Calculated properties

Calculations on Cs4Pb3GeBr12 [Im-3m, cubic] with r2SCAN meta-GGA yield a theoretical band gap of 1.69 eV.
Calculations on CoAl [R-3m] with DFT (PBE) yield a resistivity times mean free path, ρλ (in the basal plane) of 8.473 10⁻¹⁶ Ω m² and a resistivity times mean free path, ρλ (along c) of 14.70 10⁻¹⁶ Ω m².
With rev-vdW-DF2, we obtain for InBN2 [R32, rhombohedral] a volume of 12.9 Å³ per atom.
Calculations on Fe3CoPt3Ni5 [Pmmm] (+2.25% shear strain between [001] and [100]) with DFT (PBEsol) yield a theoretical band gap of 0.00 eV.